Computed values

| crystal | case | theory | remark | segregation energy from the same sort of site in bulk CoSi2 (negative if bound) (most stable site) [eV] |
|---|---|---|---|---|
| Ru replacing Si at the Σ = 5 (310)[001] symmetrical tilt grain boundary in C1 (fluorite) CoSi2 | solute coverage 1.12 atoms/nm² | r2SCAN | not checked against measurements; a lower structure may exist | -1.29 |